Task: estimate the HSE06 hybrid DFT result for the $\mathrm{C_{Si}}$–$\mathrm{S_{C}}$ center in 4H-silicon carbide (4H polytype, charge +1, spin 1/2, on the hexagonal site of C and the quasi-cubic site of Si, about Cs symmetry, nucleus: C with 4 Si at 1.88 to 1.90 Å, 4.38 Å from the atom with the most spin).
Answer: isotropic ¹³C hyperfine coupling a 16.9 MHz, axial ¹³C hyperfine coupling b (A∥ = a + 2b) 1.49 MHz, net spin on the atom (in its Voronoi cell) 0.015 electrons, net s spin on the atom (in its PAW sphere) 0.003 electrons and net p spin on the atom (in its PAW sphere) 0.008 electrons

Task: estimate the DD-PBE0 on HSE06 geometries result for the $\mathrm{Si_{C}}$–$\mathrm{Vac_{C}}$ center in diamond (carbon) (charge +1, spin 1/2, about C2h symmetry, nucleus: C with 4 C at 1.52 to 1.55 Å, 1.52 Å from the atom with the most spin, mean of 4 alike).
Answer: isotropic ¹³C hyperfine coupling a -4.31 MHz, axial ¹³C hyperfine coupling b (A∥ = a + 2b) 2.11 MHz and net spin on the atom (in its Voronoi cell) 0.009 electrons